According to G₀W₀@r²SCAN (with r²SCAN's spin-orbit coupling added), BiZn2VO6 (P-1) has a theoretical excess of the least direct gap over the band gap by G0W0 with spin-orbit coupling of 0.03 eV.
At the G₀W₀@r²SCAN (with r²SCAN's spin-orbit coupling added) level, BaS3 (P-42_1m) shows a theoretical excess of the least direct gap over the band gap by G0W0 with spin-orbit coupling of 0.00 eV.
At the G₀W₀@r²SCAN (with r²SCAN's spin-orbit coupling added) level, TiSn2O6 (P-42_1m) shows a theoretical excess of the least direct gap over the band gap by G0W0 with spin-orbit coupling of 0.00 eV.
According to G₀W₀@r²SCAN (with r²SCAN's spin-orbit coupling added), HgAu2Se2 (C2/m) has a theoretical excess of the least direct gap over the band gap by G0W0 with spin-orbit coupling of 0.05 eV.
At the G₀W₀@r²SCAN (with r²SCAN's spin-orbit coupling added) level, brownmillerite-type Sr2In2O5 shows a theoretical excess of the least direct gap over the band gap by G0W0 with spin-orbit coupling of 0.00 eV.
According to G₀W₀@r²SCAN (with r²SCAN's spin-orbit coupling added), wurtz-stannite AgCd2GaS4 has a theoretical excess of the least direct gap over the band gap by G0W0 with spin-orbit coupling of 0.00 eV.
According to G₀W₀@r²SCAN (with r²SCAN's spin-orbit coupling added), BaNb2O6 (Pmma) has a theoretical excess of the least direct gap over the band gap by G0W0 with spin-orbit coupling of 0.62 eV.